First-principles data

formula  symmetry  system  theory  remark  result
CGe2Si3  #119  -3.6% uniaxial strain parallel to [110]  HSEsol  without LO-TO splitting  highest Γ-point phonon frequency 625 1/cm
BaLu2As2  I4/mmm  on the lattice of BaSc2As2  GGA-PBEsol  -  phonon contribution to the basal-plane electrical resistivity at 300 K 69.48 uOhm cm; phonon-induced electrical resistivity in the c direction at 300 K 47.97 uOhm cm; electron-phonon coupling constant λ 0.547; mean free path of electrons at 300 K 3.631 nm
beryllium cadmium oxide (BeCdO2)  #122  pressure: 6 GPa  r²SCAN  -  total (electronic + ionic) dielectric constant 11.1
Co2Fe  C2/c  +2.4% uniaxial strain along [010]  r²SCAN  -  net magnetization 2.06 μB/atom
SnHfTa2S8  P2/m  -  HSE03  -  calculated E_gap 0.00 eV
zinc nitride (ZnN6)  #14  +0.5% (100) biaxial strain  rVV10  -  strain energy Es 0.083 meV per atom; half-trace of the in-plane stress tensor (compression negative) 0.178 GPa
SnO2 (tin dioxide)  #164  -  rev-vdW-DF2  -  lowest ω_opt(Γ) (< 0 if imaginary) 399.9 1/cm
barium hafnium zirconium oxide (Ba3Hf2ZrO9)  #164  -  GGA-PBEsol  without LO-TO splitting  highest Γ-point phonon frequency 789 1/cm
MgCdTe2  R3m  -1% uniaxial strain along [0001]  GLLB-SC  -  calculated E_gap 2.34 eV
YHBr2  P63/mmc  -2.4% biaxial strain in the (0001) plane  PET-MAD-S 1.6+D3(BJ) (machine-learned potential)  without LO-TO splitting  highest Γ-point phonon frequency 1283 1/cm
CGeSiSn  #9  pressure: 5 GPa  r²SCAN  -  lowest ω_opt(Γ) (< 0 if imaginary) 101.0 1/cm
SnGe  R-3m  -  r²SCAN  -  a-axis lattice constant 4.334 Å; unit-cell parameter c 21.49 Å; ρ 5.452 g/cm³; mean nearest-neighbour distance 2.627 Å; minimum first-shell coordination distance d_min of Sn 2.650 Å; distance from tin to the furthest atom in its first coordination sphere 2.753 Å
indium gallium aluminum antimonide (In3Ga2Al2Sb7)  #119  -  PET-OMAD-S (machine-learned potential)  -  V/N 31.2 Å³/atom
stannite copper cadmium tin sulfide  #121  +2.4% uniaxial strain parallel to [100]  GGA-PBEsol  -  lowest ω_opt(Γ) (< 0 if imaginary) 57.70 1/cm
Ti2AgAl3 intermetallic  #65  -  HSE  without LO-TO splitting  highest Γ-point phonon frequency 339 1/cm
Y3IrAg2  P-3m1  -  PET-OMAD-S (machine-learned potential)  -  elastic stiffness coefficient c44 34.09 GPa; isotropic Poisson ratio (VRH) 0.331; longitudinal sound speed in the polycrystalline material 3.978 km s⁻¹; transverse wave speed cT in a polycrystalline solid 2.000 km s⁻¹; Debye temperature ΘD from the average sound velocity 240.4 K